As measured, Ca3B2N4 (β, cubic, Im-3m) has a density of 2.511 g/cm³ (calculated from X-ray cell). Ca<sub>3</sub>B<sub>2</sub>N<sub>4</sub> in Pm-3m (non-spin-polarized) was studied in DFT-r2SCAN, where its density equals 2.59 g/cm³ and its cohesive energy equals 5.53 eV/atom.

Nb<sub>8</sub>Zn<sub>4</sub>Ga<sub>20</sub>H in Pmm2 (non-spin-polarized) was studied in DFT-r2SCAN, where its density equals 7.93 g/cm³, its cohesive energy equals 3.84 eV/atom and its states at Fermi level equals 0.226 per eV per atom.

Within DFT-r2SCAN, Y<sub>3</sub>TaPd<sub>12</sub> in P4/mmm is found to have a density of 10.75 g/cm³, an energy above competing phases of 0 meV/atom, a cohesive energy of 5.13 eV/atom and a states at Fermi level of 0.18 per eV per atom.

Within DFT-r2SCAN, Li<sub>4</sub>Ga<sub>2</sub>RhTi<sub>4</sub>IrO<sub>16</sub> in P2<sub>1</sub> is found to have a density of 5.28 g/cm³ and a cohesive energy of 5.62 eV/atom.

Within DFT-r2SCAN, LaAg13Al12O26 in R-3 is found to have a density of 6.33 g/cm³ and a cohesive energy of 5.17 eV/atom.

GaMoTe<sub>2</sub>Se in R3m was studied in r²SCAN+rVV10, where its density equals 6.54 g/cm³, its energy above competing phases equals 60 meV/atom and its cohesive energy equals 3.76 eV/atom.

Ti<sub>3</sub>HCl<sub>5</sub> in Cm was studied in rev-vdW-DF2, where its density equals 3.29 g/cm³.

Within HSEsol, Mg<sub>13</sub>GaTe<sub>7</sub>Se<sub>7</sub> in R3 is found to have a density of 3.70 g/cm³.